Simulation summary

crystal	space group	case	functional	remark	highest optical phonon frequency at Γ [cm^-1]
C2MoSi	P-4m2	-	DFT (LDA)	without LO-TO splitting	736
WS2 (tungsten disulfide)	-	two-dimensional structure, in-plane strain: +3%, biaxial	Stillinger-Weber (force field)	without LO-TO splitting	487